DFT results

Cu3Ge4O12Sr in Im-3 (+1% (001) biaxial strain) was studied in DFT-r2SCAN, where its maximum local spin moment equals 0.664 μ_B, its strain-induced change in total energy equals 2.436 meV per atom and its ⟨σ∥⟩ (tension positive) equals 4.442 GPa.

BaMnO8Sb2 in C2/m was studied in DFT-PBEsol, where its maximum local spin moment equals 2.665 μ_B.

Within DFT-HSE06, Cs2MoI6 in P-3m1 is found to have a maximum local spin moment of 1.643 μ_B.

Within PBEsol+SOC, AsCrS4 in C2/m (initial space group C2/m, form 1) is found to have a maximum local spin moment of 2.766 μ_B and a magnitude of the largest atomic orbital magnetic moment of 0.021 μ_B.

Within LDA+SOC, O in P42/mnm (at 3 GPa) is found to have a maximum local spin moment of 0.801 μ_B and a magnitude of the largest atomic orbital magnetic moment of 0.001 μ_B.

Within WC, LuCr2AlO6 in R3 (on the lattice of ScCr2AlO6) is found to have a maximum local spin moment of 2.700 μ_B.

HgVF6 in R-3 was studied in DFT-HSE06, where its maximum local spin moment equals 0.966 μ_B.

Within r²SCAN+rVV10, C12H24MnN6O2S4 in P2_1/c is found to have a maximum local spin moment of 4.338 μ_B.

Within PBE0, NaPuCO5 in P63/mmc (+1.2% biaxial strain in the (11-20) plane) is found to have a maximum local spin moment of 2.432 μ_B.

Within DFT-PBEsol, CoIn2O6Si in R3 (lattice fixed to that of CoIn2GeO6) is found to have a maximum local spin moment of 2.565 μ_B.

Within DFT-PBE, B2NiV2 in Pnnm is found to have a maximum local spin moment of 0.000 μ_B.

BCrF6In in P1 (magnetic moments in a 120° spiral) was studied in DFT-HSE06, where its maximum local spin moment equals 3.676 μ_B and its relative energy (ferromagnetic start = 0) equals 0.216 meV per Cr atom.

HfO8Ti2V in C222 (+1.6% (100) biaxial strain) was studied in DFT-HSE06, where its maximum local spin moment equals 0.955 μ_B.

KO3Ru in P2_1/c (+0.5% (001) biaxial strain) was studied in DFT-PBEsol (remark: doubtful: the cell isn't fully relaxed), where its maximum local spin moment equals 0.109 μ_B, its strain-induced change in total energy equals -0.230 meV per atom and its ⟨σ∥⟩ (tension positive) equals 0.546 GPa.

Within r²SCAN+rVV10, CoF4Ge in C2/c (at 3 gigapascals) is found to have a maximum local spin moment of 2.661 μ_B.

Within DFT-PBEsol, Ge2MnSe4 in C2/m (up-up-down spin configuration) is found to have a maximum local spin moment of 3.322 μ_B.

Na2MnSnO4 in P2/m (spins alternating (001) planes) was studied in DFT-HSE06, where its maximum local spin moment equals 4.566 μ_B.

Within DFT-r2SCAN, CoCsO4Rb2 in I-4m2 (remark: doubtful: two programs disagree under PBEsol) is found to have a maximum local spin moment of 2.017 μ_B.

Within DFT-HSE06, IrMg2O4 in P2/m is found to have a maximum local spin moment of 0.512 μ_B.

Mn2PtTi in P4/mmm (up-up-down-down spin configuration) was studied in DFT-r2SCAN, where its maximum local spin moment equals 3.389 μ_B.

MoNb2Se16V4W in Amm2 was studied in optB88-vdW, where its maximum local spin moment equals 1.054 μ_B.

Within r²SCAN-L, Cu3F8Te in C222 (lattice fixed to that of Ag3TeF8) is found to have a maximum local spin moment of 0.392 μ_B.

Within PBEsol+U, AsErNi in F-43m is found to have a maximum local spin moment of 2.985 μ_B.

Within r²SCAN+SOC, GdHS in P4/nmm (at 4 gigapascals) is found to have a maximum local spin moment of 6.736 μ_B and a magnitude of the largest atomic orbital magnetic moment of 0.006 μ_B.

AlCu2FeO4 in P312 was studied in DFT-HSE06, where its maximum local spin moment equals 4.207 μ_B.

Within TASK, C8H32B6CrO2 in P2_1/c (at 1.5 gigapascals) (remark: not the ground state; doubtful: the cells may be in different spin or electronic states, so their differences needn't come from the stated change) is found to have a maximum local spin moment of 3.746 μ_B.

CsO4Rb2Rh in I-4m2 was studied in LAK, where its maximum local spin moment equals 0.890 μ_B.

Within DFT (LDA), BrCa2CrO3 in P4/nmm (remark: not the ground state) is found to have a maximum local spin moment of 2.846 μ_B.

MnO8Rh2W in Cmmm (-2.4% (100) biaxial strain) was studied in DFT-HSE06, where its maximum local spin moment equals 2.994 μ_B.

Within DFT-HSE06, CuRhF6 in P-31c is found to have a maximum local spin moment of 1.093 μ_B.

Within GAM, As2BaMn in I4/mmm (at 1.5 gigapascals) is found to have a maximum local spin moment of 3.638 μ_B.

gadolinium vanadate in P4/nbm was studied in DFT-r2SCAN, where its maximum local spin moment equals 6.750 μ_B.